Simulation summary

compound; case; theory; remark; adsorption energy (negative if bound) [eV]
MeOH adsorbed on bare α-quartz SiO2(0001), closed by siloxane bridges; coverage 0.70 per nm², intact; ωB97M-V//r2SCAN+rVV10; not checked against measurements; -0.28